DFT results

Ba2Pd3Ga4Sn in C222, no. 21, neutral vacancy on the gallium sublattice (V(Ga)) (site 1 of 3), supercell size: 30 atoms, reference: pure elements by r²SCAN+SOC (remark: doubtful: it includes the strain energy of another functional's geometry) → energy of formation 1.23 eV
Ru4AuAl5 in P4/mmm, no. 123 by r2SCAN meta-GGA → atomic volume 13.7 A^3/atom
Zr2WSi2 in P4/mbm, no. 127, neutral vacancy on the tungsten sublattice (V(W)), simulation box of 30 atoms by MS-B86bl → electronic density of states near the Fermi level (within about 0.4 eV) 0.401 states/eV per atom
Ca2FeN2 in C2/m, no. 12 by r2SCAN meta-GGA (remark: not the ground state) → magnetic moment 0.41 μB/atom
Y2ZrAs3 in I4/mmm, (110) surface, 11.2 Å film by mBEEF → workfunction 3.57 eV
Sc3Pd2NiSn3 in P-62m, no. 189, neutral vacancy on the scandium sublattice (V(Sc)), simulation box of 27 atoms by HSE06 hybrid DFT → electronic density of states near the Fermi level (within about 0.4 eV) 0.324 states/eV per atom
YRuZn2 in I4/mmm, no. 139 by DFT-LDA → electronic density of states near the Fermi level (within about 0.2 eV) 0.368 states/eV per atom, ⟨vF⟩ 6.105 10⁵ m/s
RhNi3Se8 in P-3m1, neutral Se vacancy (next to 2 Ni and 1 Rh), 36-atom cell by r²SCAN+rVV10 → electronic density of states near the Fermi level (within about 0.4 eV) 0.377 states/eV per atom